yttrium oxyselenide [P-3m1], -1% uniaxial strain parallel to [0001] | HSE06@PBE | calculated smallest direct gap: 3.429 eV